Simulation summary

O4SiZr (space group P2_1/c, #14), at 3 GPa
functional: DFT-r2SCAN
calculated direct band gap: 3.330 eV

CCdTe2 (space group R3m, #160)
functional: rev-vdW-DF2
density ρ: 6.543 g/cm³
mean distance to the closest neighbouring atom: 2.409 Å
unit-cell edge length a: 3.677 Å
length of lattice vector c: 24.69 Å
first-shell ⟨d⟩ at the Cd site: 2.218 Å

GeBiSbTe4 (space group I-4m2)
functional: DFT-PBE
average volume per atom: 33.2 Å3/atom

BaS (space group P6_3/mmc, #194)
functional: DFT-PBEsol
lowest Γ-point phonon frequency excluding acoustic modes (imaginary reported as negative): 50.70 cm^-1

ordered WS0.25Se1.75 (space group P3m1, #156), (0001) plane strained biaxially by +1.2%
functional: PBE+D3(BJ)
calculated direct band gap: 0.960 eV

O5SnW (space group Amm2, #38), (010) plane strained biaxially by +1%
functional: MACE-MPA-0 (machine-learned potential)
average volume per atom: 14.7 Å3/atom

La2P2TeZn (space group P-6m2, #187), (0001) plane strained biaxially by -0.75%
functional: DFT-PBE
remark: without LO-TO splitting
maximum zone-center phonon frequency (no LO-TO splitting): 419 cm^-1

ClTl (space group Fm-3m, #225)
functional: DFT-HSE06
calculated direct band gap: 3.157 eV
expt.: ClTl (CsCl structure, Pm-3m): smallest direct gap = 3.41 eV (4.2 K, X6+ to X6-)